Within RPBE ΔSCF on r2SCAN+rVV10 geometries, a C atom (in CH3; bonded to 3 H, and to 2 Ru of the surface) of reacted SiMe3(NHSiMe3) (split into C5H16NSi2 (on Ru) and CH3 (on Ru)) on bare RuAl(110) (coverage 1.00 per nm²) (remark: not checked against measurements; other products may be lower) is found to have a core-level C 1s binding-energy shift (relative to C bonded to 3 H and Si in gaseous SiMe3(NHSiMe3), after adding the adsorbate-free surface's work function) of -1.10 eV. a vacuum-separated HfO₂ (001) slab containing 6 cation planes and constructed from the tetragonal structure (space group P42/nmc) (hkl relative to a 3.6 Å × 3.6 Å × 5.2 Å cell, unpassivated) was studied in HSE06 on r2SCAN+rVV10 geometries (remark: not checked against measurements; the k-mesh can miss a band edge), where its bulk-referenced electron affinity (average of the two surfaces) equals 2.79 eV. the reaction of H₃PO₄(aq) with the low-k SiOCH model cluster SiF₃-CH₃ that cleaves the Si–C bond (explicit solvation by 3 further H2O, 1 mol dm⁻³ etchant, by an associative mechanism) was studied in ωB97M-V/SMD//B3LYP-D4 (remark: this method missed its lab check), where its electronic energy of the pre-reaction complex with respect to the separated reactants equals -19.6 kJ mol⁻¹, its ΔE‡_el (separated reactants → TS1, Si-O bond formation) equals -19.3 kJ mol⁻¹, its ΔE_el(separated reactants → intermediate adduct) equals -28.5 kJ mol⁻¹, its electronic energy of the second transition state relative to the separated reactants (Si-O forms, Si-C breaks and H transfer) equals 99.8 kJ/mol and its E_el(product complex) − E_el(separated reactants) equals -102.9 kJ mol⁻¹. Within PBEsol on HSE06 geometries, F replacing O neighboring H in an interstitial position in alpha-Al₂O₃ (charge -1, spin 1/2, about C1 symmetry, nucleus: Al with 1 F at 1.82 Å and 5 O at 1.91 to 2.06 Å, 2.66 Å from the atom with the most spin) (remark: this charge is never the stable one) is found to have a ²⁷Al nuclear quadrupole coupling constant (NQCC) of 3.22 MHz and a local spin population from Voronoi analysis of 0.136 electrons. the reaction Si2H6* → 2 SiH3* on Ni/Si-terminated NiSi(111) precovered with 2.6 Si per nm² (slab cell with a surface area of 1.16 nm²) was studied in harmonic transition-state theory on RPBE//rev-vdW-DF2 (remark: the reactant is unbound in this method, so this means little), where its log10(k_1/s⁻¹), forward step, T = 200 °C equals -0.7, its log10(k_1/s⁻¹), forward step, T = 300 °C equals 1.2 and its log10(k_1/s⁻¹), forward step, T = 400 °C equals 2.6. Within scalar-relativistic r2SCAN, a neutral Lu atom interacting with a neutral Tl atom in vacuum (lowest-energy spin-unrestricted solution found) is found to have a total spin squared ⟨S²⟩ at an interatomic distance of 0.45 Å of 2.03, a total spin squared ⟨S²⟩ at an interatomic distance of 0.5 Å of 2.01, a total spin squared ⟨S²⟩ at an interatomic distance of 0.6 Å of 2.01, a total spin squared ⟨S²⟩ at an interatomic distance of 0.7 Å of 0.00, a total spin squared ⟨S²⟩ at an interatomic distance of 0.8 Å of 2.01 and a total spin squared ⟨S²⟩ at an interatomic distance of 0.9 Å of 2.01. Within RPBE on rescaled r2SCAN geometries, H diffusing interstitially in orthorhombic TiSi₂ (space group Fddd) (remark: not checked against measurements) is found to have a migration barrier for 3D diffusion without ZPE correction of 0.42 eV and a migration energy E_m for three-dimensional diffusion including r2SCAN ZPE of 0.40 eV. t-phase HfO₂ (P42/nmc) with 3.12% Ca (cation-site basis) and 1.56% compensating O vacancies (O-site basis) (in-plane cell vectors of the polar phase's (001) plane scaled by -3% biaxial strain, own orientation of lowest energy, one special quasi-random Hf₃₁CaO₆₃ cell) was studied in r2SCAN+rVV10, where its effective coordination number (ECN) of Ca equals 6.6, its average length of bonds to Ca equals 2.295 Å, its effective coordination number (ECN) of Hf equals 6.5, its average length of bonds to Hf equals 2.118 Å, its effective coordination number (ECN) of O equals 3.3 and its average length of bonds to O equals 2.121 Å. the reaction Hf(N(CH3)2)(NH)* → Hf(N(CH3)2)N* + H* on Hf/N-terminated HfN(100) was studied in r2SCAN+rVV10//rev-vdW-DF2 (remark: this method puts whole depositions too far uphill; the program warned about an electronic state), where its ΔE_r (each adsorbed species calculated separately) equals 0.32 eV. chd adsorbed on W(110) (chd: 1,3-cyclohexadiene) was studied in RPBE//rev-vdW-DF2 (remark: the same calculation in rev-vdW-DF2 missed its lab check on binding energies), where its ΔG of adsorption at 200 °C and a pressure of 10 Pa, harmonic adsorbate model equals 0.18 eV, its ΔG of adsorption at 300 °C and a pressure of 10 Pa, harmonic adsorbate model equals 0.47 eV and its ΔG of adsorption at 400 °C and a pressure of 10 Pa, harmonic adsorbate model equals 0.76 eV. Nb on Si's site in beta-Si3N4 (space group P63/m) (charge +1, no free-carrier scattering, 1e20 defects/cm³, averaged over directions) was studied in r2SCAN + T-matrix and Boltzmann transport (remark: this method missed its lab check on dopants that give free carriers; the defect's scattering is probably a little low; may not be converged in the phonon mesh; this method makes the pure crystal's conductivity far too high), where its LTC at 300 K with the defect modelled solely by changes in interatomic force constants equals 116 W m⁻¹ K⁻¹. Within r2SCAN on r2SCAN+rVV10 geometries, a C atom (in C6H19N2Si, which has no bond to the surface; bonded to 3 H and Si; C-Si 1.86 Å) of reacted SiMe2(NMe2)2 (turned into C6H19N2Si (with H from the slab, with no bond to the surface)) on hydroxylated (001) surface of anatase TiO₂ with 4.7 terminal OH groups per nm² (surface coverage 0.78 nm⁻²) (remark: the real surface's full reconstruction is left out; other products may be lower) is found to have a ground-state Bader charge of C of -0.68 e, a Bader atomic charge q(C) in the core-hole final state, hole charge counted of -1.38 e and a Bader electron gain ΔN of the adsorbate in response to core ionization (overestimates the transferred charge) of 0.06. Al replacing Hf in monoclinic ordered Hf₀.₅Zr₀.₅O₂ (space group Pc) (polar orthorhombic phase, Hf and Zr in alternate (001) planes, charge +1, spin 1, about C1 symmetry, nucleus: Al with 5 O at 1.84 to 1.94 Å, part of the defect, 1.94 Å from the atom with the most spin) was studied in r2SCAN on HSE06 geometries (remark: a lower, rearranged state exists), where its ²⁷Al nuclear quadrupole coupling constant (NQCC) equals 4.53 MHz and its local spin population from Voronoi analysis equals -0.011 electrons. hydrolysis of the Si–O bond in the SiO₂ cluster model Si(OSiH₃)₂F-OSiH₃ by H2O in aqueous solution (pure water, 3 explicit water molecules added, via the associative pathway) was studied in ωB97M-V/SMD//B3LYP-D4 (remark: this method missed its lab check; in ωB97M-V/SMD it lies below a neighboring minimum, so is no barrier from that side), where its Gibbs free energy change at 25 °C from the isolated reactants to the third transition state (transfer of hydrogen) equals 54.0 kJ mol⁻¹. Within HSE06 ΔSCF on r2SCAN geometries, a Ga antisite on the As site in CuAu-I ordered In₀.₅Ga₀.₅As (In and Ga in alternate (001) planes (the real alloy is mostly random), charge 0, atom: In with 3 As at 2.61 to 2.74 Å and 1 Ga at 2.75 Å, 2.7 Å from the defect) (remark: such values missed their lab check, which had only other elements; one k-point can split like atoms by about 0.3 eV) is found to have an In 3d core-level shift relative to the perfect crystal of -0.05 eV. La/Al co-doped SrTiO₃ perovskite (1 La replacing Sr and 1 Al replacing Ti per 8 f.u.) (single SQS, zero stress, space group P1) was studied in r2SCAN+rVV10 (remark: not checked against measurements), where its mean Al–X distance (X = bonded atom) equals 1.930 Å, its min. Al bond length equals 1.927 Å, its ECN of Al equals 6, its maximum atomic displacement of Al relative to its ideal position equals 0.01 Å and its maximum atomic displacement of O relative to its ideal position equals 0.28 Å. a neutral C atom interacting with a neutral F atom in vacuum (lowest-energy spin-unrestricted solution found) was studied in scalar-relativistic r2SCAN, where its excess of α over β electrons at an interatomic distance of 0.6 Å equals 1, its excess of α over β electrons at an interatomic distance of 0.7 Å equals 1, its excess of α over β electrons at an interatomic distance of 0.8 Å equals 1, its excess of α over β electrons at an interatomic distance of 0.9 Å equals 1, its excess of α over β electrons at an interatomic distance of 1 Å equals 1 and its excess of α over β electrons at an interatomic distance of 1.1 Å equals 1. The reaction O-H* + Ru(dmpd)2 → O-Ru(dmpd)* + Hdmpd (Ru(dmpd)2 = bis(2,4-dimethylpentadienyl)ruthenium) at a full inhibitor layer of bis(dimethylamino)dimethylsilane (bound by SiMe2(NMe2)2 + H* → SiC4H12N* + C2H7N; 2.1 per nm²) on a-SiO₂ (4.1 OH/nm²) (in-plane cell area 1.45 nm²) was studied in rev-vdW-DF2//r2SCAN+rVV10 (remark: not checked against measurements; from a constrained structure, not a true saddle; one patch of a glass that a learned potential made; the slab has a lower form), where its E_TS relative to the separated reactants equals 1.10 eV, its activation energy from the adsorbed state equals 1.92 eV and its shift of the transition-state energy by the inhibitor, inhibited less uninhibited surface, each at its best site equals 0.92 eV. Within optB88-vdW//rev-vdW-DF2, bromine abstraction from adsorbed Al(N(CH₃)₂)2Br by the aluminum-terminated (110) face of gamma-TiAl to leave Al(N(CH₃)₂)2 and Br on the surface (remark: this method puts whole depositions too far uphill) is found to have a ΔE_r (each adsorbed species calculated separately) of 0.28 eV. Within r2SCAN meta-GGA, Al replacing Si in cubic Mo₃Si (space group Pm-3n) is found to have a relaxation volume V_rel calculated with a supercell of 216 lattice sites of 2.3 Å3, a shortest defect–Mo distance of 2.75 Å and a Bader charge of the Al defect atom of 1.38 e. Within r2SCAN+rVV10 with HSE06 band edges, Cr in an interstitial position in cadmoselite (CdSe) (remark: a lower state may be missing; spin-orbit coupling matters here, and is left out; less sure for a partly filled d or f shell) is found to have a (+/2+) thermodynamic transition level above the valence band edge of 0.83 eV and a (+/2+) thermodynamic transition level below the conduction band edge of 0.76 eV. SiC (space group F-43m) (in tension along [110], other stresses relaxed) was studied in r2SCAN meta-GGA, where its Si-C bond length (most elongated bond of this type) under a tensile strain of 27.5% equals 2.172 Å, its Si-C bond length (most elongated bond of this type) under a tensile strain of 30% equals 2.201 Å, its Si-C bond length (most elongated bond of this type) under a tensile strain of 32.5% equals 2.226 Å, its Si-C bond length (most elongated bond of this type) under a tensile strain of 35% equals 2.255 Å and its Si-C bond length (most elongated bond of this type) under a tensile strain of 37.5% equals 2.286 Å. A C atom (bonded to 2 H, O and C) of intact adsorbed EtOH on a-InGaZnO₄ (6.9 OH/nm²) (surface coverage 0.86 nm⁻²) was studied in HSE06 ΔSCF on r2SCAN+rVV10 geometries (remark: its lab check passed, but had no case like this; one small patch, and a learned potential made the glass; the surface is metastable, as it has a lower form), where its C 1s core-level binding energy (CLBE, from the surface's pre-adsorption vacuum level, aligned to one measured peak) equals 291.23 eV. a stack of amorphous HfO2 between W(110) electrodes with 6.2 more O per nm² (interface 1) was studied in r2SCAN meta-GGA (remark: one small model of the interface; the same calculation in HSE06 failed its lab check on electron barriers), where its hole injection barrier from the electrode Fermi level into the oxide valence band equals 3.37 eV.